- BaSrSiS4 (space group P21/m): r²SCAN+rVV10 Pugh ratio (K/G) 2.09, longitudinal wave velocity 4.22 km/s, shear wave velocity 2.28 km/s, Debye sound velocity vD 2.54 km/s, Debye temperature (ΘD) 257 K, glass limit of κ_lat 0.56 W/m-K
- SrYPt2 (space group Pmn21): r2SCAN (remark: metallic, and in good metals electrons carry most of the heat) Pugh ratio (K/G) 2.51, longitudinal wave velocity 3.53 km/s, shear wave velocity 1.80 km/s, Debye sound velocity vD 2.02 km/s, Debye temperature (ΘD) 208 K, glass limit of κ_lat 0.47 W/m-K
- K3Nb3O6(BO3)2 (space group P31m): r2SCAN Pugh ratio (K/G) 2.55, longitudinal wave velocity 7.07 km/s, shear wave velocity 3.59 km/s, Debye sound velocity vD 4.02 km/s, Debye temperature (ΘD) 506 K, glass limit of κ_lat 1.4 W/m-K
- Co2CrV3(PO4)6 (space group P1): r²SCAN+U Pugh ratio (K/G) 2.99, longitudinal wave velocity 7.93 km/s, shear wave velocity 3.81 km/s, Debye sound velocity vD 4.29 km/s, Debye temperature (ΘD) 560 K, glass limit of κ_lat 1.7 W/m-K